Simulation summary

r²SCAN with half a core hole run on amorphous In-Ga-Zn oxide (In:Ga:Zn = 1:3:2), O atom (of those within 4 Å) whose 1s level changes most at an O vacancy (charge 0) (remark: such values missed their lab check; a learned potential made the glass; some sites include a lasting rearrangement of the glass) finished: standard deviation (1σ) of the O K-edge absorption centroid shift over 32 sites = 0.25 eV, O K-edge absorption centroid shift relative to the same atom without the defect, averaged over the 10 sites coordinated by 2 Ga and 1 Zn = 0.10 eV, O K-edge absorption centroid shift relative to the same atom without the defect, averaged over the 5 sites coordinated by 1 Ga and 3 Zn = -0.01 eV, averaged shift in the mean absorption energy of the O K edge relative to the same atom without the defect, 4 sites bonded to 1 In, 2 Ga and 1 Zn = -0.14 eV, averaged shift in the mean absorption energy of the O K edge relative to the same atom without the defect, 3 sites bonded to 1 In, 1 Ga and 1 Zn = 0.07 eV
r²SCAN with half a core hole run on amorphous Ga-Zn-O with Ga:Zn = 2:1, O atom (of those within 4 Å) whose 1s level changes most at an O vacancy (charge 0) (remark: such values missed their lab check; a learned potential made the glass; some sites include a lasting rearrangement of the glass) finished: standard deviation (1σ) of the O K-edge absorption centroid shift over 32 sites = 0.20 eV, O K-edge absorption centroid shift relative to the same atom without the defect, averaged over the 11 sites coordinated by 2 Ga and 1 Zn = 0.03 eV, averaged shift in the mean absorption energy of the O K edge relative to the same atom without the defect, 13 sites bonded to 3 Ga = -0.05 eV, O K-edge absorption centroid shift relative to the same atom without the defect, averaged over the 3 sites coordinated by 1 Ga and 3 Zn = -0.34 eV
r²SCAN with a full core hole run on amorphous Ga-Zn-O with Ga:Zn = 1:1, O atom (of those within 4 Å) whose 1s level changes most at an O vacancy (charge +2) (remark: such values missed their lab check; a learned potential made the glass; most sites include a lasting rearrangement of the glass) finished: standard deviation (1σ) of the O K-edge absorption centroid shift over 36 sites = 0.26 eV, O K-edge absorption centroid shift relative to the same atom without the defect, averaged over the 12 sites coordinated by 2 Ga and 1 Zn = 0.04 eV, O K-edge absorption centroid shift relative to the same atom without the defect, averaged over the 3 sites coordinated by 2 Ga and 2 Zn = -0.16 eV, averaged shift in the mean absorption energy of the O K edge relative to the same atom without the defect, 5 sites bonded to 3 Ga = -0.20 eV, O K-edge absorption centroid shift relative to the same atom without the defect, averaged over the 5 sites coordinated by 3 Ga and 1 Zn = -0.13 eV, O K-edge absorption centroid shift relative to the same atom without the defect, averaged over the 7 sites coordinated by 1 Ga and 2 Zn = 0.04 eV